cubic SrF2, under biaxial strain of -1.5% in the (110) plane by PET-OMAD-S (machine-learned potential) => strain energy per atom 2.912 meV atom⁻¹, mean biaxial stress (tension positive) -2.001 GPa
Pd, under biaxial strain of +2.25% in the (001) plane by PET-OMat-S (machine-learned potential) => strain energy per atom 3.214 meV atom⁻¹, mean biaxial stress (tension positive) 1.353 GPa